Computed values

In₂Ga₃BAs₆ [Pmm2]; DFT-PBEsol; arithmetic mean of the Voigt and Reuss shear moduli 37.25 GPa; Hill-averaged Young's modulus 94.76 GPa; polycrystalline Poisson's ratio ν (Hill average) 0.272; empirical Vickers hardness estimate 5.624 GPa; isotropic aggregate V_P 4.657 km s⁻¹; polycrystalline transverse sound velocity 2.606 km s⁻¹